DFT results

ZrTiSi2 (Pmc21), Nb substituting for Zr (site 2 of 2), 25% Nb by DFT-PBEsol -> D(E) averaged from about 0.4 eV below to about 0.4 eV above E$_F$ 0.390 states/eV per atom
Ni$_2$CoSi$_6$(10-10) surface (P-3m1), 9.9 Å slab by DFT (LDA) (remark: doubtful: it includes the strain energy of another functional's geometry) -> specific surface energy 1.97 J m-2
sulvanite-type copper niobium sulfide, substitutional P on the S site (PS), 25% P substitution by DFT-PBEsol -> lattice parameter a 5.416 Å, mean dopant-site bond length (CN = 4) 2.323 Å, relative change in volume per atom 0.111 %
AlBiLaScO$_6$ (R3) by DFT (LDA) -> average ε$_∞$ 5.674, static refractive index n(0) averaged over directions 2.382, linear birefringence (e-ray index minus o-ray index) -0.037
Cu$_3$InO$_2$(100) surface (P2), 9.1 Å slab by DFT-PBEsol -> ⟨d$_{NN}$⟩ 1.901 Å, height difference between the highest and lowest nuclei in the film 7.550 Å, shortest interatomic distance 1.794 Å
silver, (0001)-oriented slab, thickness: approx. 14 Å by PBE+rVV10L -> D(E) averaged from about 0.2 eV below to about 0.2 eV above E$_F$ 0.305 states/eV per atom
WPdO$_4$ (Cmmm), free-standing 2D crystal, 2 layers thick by rev-vdW-DF2 (remark: doubtful) -> D(E) averaged from about 0.2 eV below to about 0.2 eV above E$_F$ 0.243 states/eV per atom
Al2GaSe2S, sheet by DFT (LDA) -> heat of formation -0.73 eV per atom
delta-TiH2 (Fm-3m), (110) surface, 10.8 Å film by DFT-PBEsol -> E$_{vac}$ − E$_F$ 3.25 eV
AlGa$_3$Mg$_2$O$_8$ (Imm2), neutral Ga vacancy defect (VGa) (6-fold site), cell size N$_{atoms}$ = 28 by DFT (LDA) -> total spin moment m$_s$ of the cell 2.999 μB, maximum local spin moment 0.374 μB
PtIr$_3$Cu$_6$ (P-6m2), substitutional Pb on the Pt site (PbPt), 14.3% Pb substitution by DFT (r2SCAN) -> D(E) averaged from about 0.4 eV below to about 0.4 eV above E$_F$ 0.758 states/eV per atom
BAlN$_2$ (P-4m2), substitutional O on the N site (ON), 12.5% O-doped, at a (001) biaxial strain of -1% (ordered structure's axes) by PW91 -> calculated largest E$_g$ near the Fermi energy 1.837 eV, calculated ε(lowest unoccupied) − ε(highest occupied) 0.000 eV